DFT results

At the r²SCAN level, tetragonal TiTaAl2 [P4/mmm, No. 123] shows an rms electron velocity at the Fermi level of 6.03 10⁵ m/s, an intraband plasma frequency for a-axis polarisation of 5.53 eV, a plasma frequency along the b axis of 5.53 eV and a plasma frequency along the c axis of 5.72 eV.